crystal & symmetry & theory & remark & net spin moment [Bohr magnetons per atom] \\
\hline
Ni$_2$Co$_3$Mn$_3$ & P4mm, #99 & DFT-LDA & doubtful & 0.56 \\